With GGA-PBE, we obtain for GeSi₂ (Cm, monoclinic) an a of 14.61 angstrom, a length of lattice vector b of 3.921 angstrom and a c-axis length of 9.374 angstrom.

With GGA-PBEsol, we obtain for Se substituting for P (next to 4 B) in B3AlP4 (P-4m2) (25% Se) an a of 3.376 angstrom, a c-axis length of 9.903 angstrom, a mean dopant–neighbour distance over the 4 closest atoms of 2.120 angstrom and a ΔV/V (per-atom volumes) of 4.360 %.

Calculations on Bi₂Ba₂O₂Se₃ (C2/m, monoclinic) with GGA-PBEsol yield an a of 13.93 angstrom, a length of lattice vector b of 4.169 angstrom, a c-axis length of 9.762 angstrom, a ρ of 6.789 g/cc, an average nearest-neighbor distance ⟨d_NN⟩ of 2.488 angstrom and an angle β between the conventional lattice vectors a and c of 123.9 deg.

With r²SCAN, we obtain for a Te-on-Sb substitution (TeSb) (site 3 of 6) in Al₃GaIn₂Sb₆ (Cm, monoclinic) (16.7% Te-doped) an a of 14.98 angstrom, a length of lattice vector b of 4.470 angstrom, a c-axis length of 12.75 angstrom, a mean dopant–neighbour distance over the 4 closest atoms of 2.863 angstrom and a ΔV/V (per-atom volumes) of 2.351 %.

Calculations on a Pb-on-In substitution (PbIn) (next to 1 Ga, 2 S and 1 Se) in Ga₂In₂S₃Se (Pm, monoclinic) (1 in every 8 substituted) with GGA-PBE yield an a of 4.849 angstrom, a length of lattice vector b of 3.895 angstrom, a c-axis length of 10.47 angstrom, a mean dopant–neighbour distance over the 4 closest atoms of 2.787 angstrom and a ΔV/V (per-atom volumes) of -0.549 %.

With GGA-PBE, we obtain for a Na-on-Hf substitution (NaHf) in Zr₂HfN₃ (Pmmn, orthorhombic) (1 in every 4 substituted) an a of 3.241 angstrom, a length of lattice vector b of 4.580 angstrom, a c-axis length of 9.714 angstrom, a mean dopant–neighbour distance over the 6 closest atoms of 2.357 angstrom and a ΔV/V (per-atom volumes) of 0.304 %.

With GGA-PBEsol, we obtain for Sc2TiSiO7 (Cm) an a of 6.394 angstrom, a length of lattice vector b of 8.654 angstrom, a c-axis length of 4.946 angstrom, a ρ of 3.444 g/cc, an average nearest-neighbor distance ⟨d_NN⟩ of 1.775 angstrom and an angle β between the conventional lattice vectors a and c of 101.8 deg.

Calculations on a Cu-on-Hg substitution (CuHg) in ZnHgCd₂Se₄ (P1, triclinic) (1 in every 4 substituted) with GGA-PBE yield an a of 4.253 angstrom, a length of lattice vector b of 7.423 angstrom, a c-axis length of 7.412 angstrom, a mean dopant–neighbour distance over the 4 closest atoms of 2.461 angstrom and a ΔV/V (per-atom volumes) of -2.362 %.

Calculations on a Cd-on-Al substitution (CdAl) in delafossite AlCuO₂ (R3̄m, rhombohedral) (1 in every 7 substituted) with r²SCAN yield an a of 2.926 angstrom, a c-axis length of 16.96 angstrom, a mean dopant–neighbour distance over the 6 closest atoms of 2.214 angstrom and a ΔV/V (per-atom volumes) of 5.839 %.

With r²SCAN, we obtain for an Ag-on-Mo substitution (AgMo) in MoWNb (P3m1, trigonal) (11.1% Ag-doped) an a of 4.526 angstrom, a c-axis length of 2.788 angstrom, a mean dopant–neighbour distance over the 8 closest atoms of 2.811 angstrom and a ΔV/V (per-atom volumes) of 0.426 %.

With r²SCAN, we obtain for a Cd-on-Na substitution (CdNa) in YNaS₂ (R3̄m, rhombohedral) (25% Cd-doped) an a of 3.953 angstrom, a c-axis length of 20.07 angstrom, a mean dopant–neighbour distance over the 6 closest atoms of 2.902 angstrom and a ΔV/V (per-atom volumes) of 0.328 %.

With GGA-PBEsol, we obtain for Sn substituting for Ge in Zr5Ge3 (P63/mcm) (8.33% Sn) an a of 8.042 angstrom, a c-axis length of 5.581 angstrom, a mean dopant–neighbour distance over the 11 closest atoms of 2.993 angstrom and a ΔV/V (per-atom volumes) of 1.285 %.

Experimentally, GaAgTe2 (I-42d) has a = 6.301, c = 11.96 Å (chalcopyrite, 298 K). With GGA-PBEsol, we obtain for chalcopyrite GaAgTe₂ an a of 6.306 angstrom and a c-axis length of 12.00 angstrom.

Calculations on Co₄GeSi₃ (R3, rhombohedral) with GGA-PBEsol yield an a of 6.249 angstrom and a c-axis length of 7.704 angstrom.

Calculations on NiFeB₂ (Pmc2₁, orthorhombic) with GGA-PBEsol yield an a of 3.042 angstrom, a length of lattice vector b of 3.908 angstrom, a c-axis length of 5.196 angstrom, a ρ of 7.320 g/cc, an average nearest-neighbor distance ⟨d_NN⟩ of 1.953 angstrom and a minimum interatomic distance of 1.836 angstrom.

As measured, Cu (Fm-3m) has a = 3.61 Å (cubic). With r²SCAN, we obtain for Cu (Fm-3m) an a of 3.582 angstrom.